Calculated properties

triclinic CaMn2O14P4 (P1, triclinic)
functional: r2SCAN+U
mass per unit volume: 3.25 g/cm³
decomposition energy (negative if stable): 27 meV/atom

tetragonal SeSiTi (P4/nmm, tetragonal), (001) slab
functional: DFT (r2SCAN)
E_vac − EF: 5.09 eV

Li2MgHfO4 (P-4m2)
functional: DFT (r2SCAN)
average volume per atom: 9.9 Å³ per atom

monoclinic SbScSe3 (C2/c, monoclinic)
functional: r2SCAN+rVV10
G: 19 GPa
Young's modulus of elasticity: 47 GPa

Tl2UCl5 (Pnma)
functional: r2SCAN+rVV10
remark: the magnetic order is undecided
maximum local moment m_max: 2.69 μ_B
magnetization: 0.16 T
lowest energy among non-FM spin configurations, referenced to FM: 0.0 meV per magnetic atom

hexagonal AlBeC3ScSi (P6_3mc, hexagonal)
functional: DFT (r2SCAN)
E_f: -0.35 eV/atom

hexagonal Ge9La15O (P6_3mc, hexagonal)
functional: DFT (r2SCAN)
bulk elastic modulus: 54 GPa

Nd3InB24 (Im-3m)
functional: DFT (r2SCAN)
remark: 4f moments left out
net magnetic moment μ: 0.00 μB per atom

triclinic Hf11O24Pd (P1, triclinic)
functional: DFT (r2SCAN)
E_f: -3.50 eV/atom

triclinic Ag12S18SnTi5 (P1, triclinic)
functional: r2SCAN+rVV10
average volume per atom: 19.8 Å³ per atom

tetragonal Nb3Sc2Si4 (P4_12_12, tetragonal)
functional: DFT (r2SCAN)
bulk elastic modulus: 156 GPa

La3Ge2Si (Cmcm), (021) surface
functional: DFT (r2SCAN)
remark: on (021), next to La and Si
ΔE‡_diss(N2*, r²SCAN): 0.41 eV
r2SCAN dissociative adsorption energy of N2 (adjacent fragments): -2.97 eV